Task: estimate the RPBE//r²SCAN+rVV10 result for the etch step (*Si)2(*SiCl)SnCl + Cl2(g) → (*Si)(*SiCl)SnCl2 + *SiCl (Cl2 breaking the Sn-Si back bond; Sn in place of the reacting Si atom) on Si(100)(2×1) with two Cl atoms per dimer (one on each Si) (1.18 nm² cell) (remark: r2SCAN+rVV10 missed its lab check on barriers; a higher saddle may lie on the way; a lower path may exist).
Answer: activation barrier relative to the adsorbed reactants 1.12 eV, transition-state energy minus the sum of the isolated reactant energies 1.21 eV, reverse activation energy 1.50 eV and overall activation energy (maximum energy increase from any state to any subsequent state) 1.24 eV

Q: What does r²SCAN+rVV10 give for the reaction O-H* + MoOCl4 → O-MoOCl3* + HCl at a full inhibitor layer of bis(dimethylamino)dimethylsilane (bound by SiMe2(NMe2)2 + H* → SiC4H12N* + C2H7N; 2.1 per nm²), less one molecule per cell, on OH-terminated amorphous SiO₂ (4.1 OH nm⁻²) (1.45 nm² cell) (remark: not checked against measurements; one patch of a glass that a learned potential made; the adsorbed precursor is ionized, so this holds only at about one per cell; the reference layer relaxed to a lower form; the slab has a lower form)?
A: The activation energy from the adsorbed state is 0.91 eV.

Q: What does ωB97M-V//r²SCAN+rVV10 give for the reaction N-H* + SiMe3(NEt2) → N-SiMe3* + HNEt2 (SiMe3(NEt2) = (diethylamino)trimethylsilane) on amorphous Si3N4 with 4.3 NH2 and 4.3 NH per nm² (1.16 nm² cell) (remark: r2SCAN+rVV10 missed its lab check on barriers; its edge-sharing tetrahedra may be unusually reactive; one patch of a glass that a learned potential made; the slab has a lower form)?
A: The activation energy from the adsorbed state is 1.54 eV and the transition-state level, with the zero of energy at the separated reactants is 0.63 eV.

Task: estimate the r²SCAN+rVV10 result for the reaction GeH2* → GeH* + H* (decomposition of an adsorbed fragment; the group's H moves to a surface Ge atom that is two bonds from its site) bridging the two atoms of one dimer (Ge and Ge) on otherwise clean Si(001)-(2×1) with a Ge top layer (2.36 nm² cell) (remark: this method missed its lab check on barriers; a lower path may exist; a state with two lone dangling bonds may have a lower, spin-polarized form).
Answer: activation energy Ea 1.04 eV and reverse activation energy 1.12 eV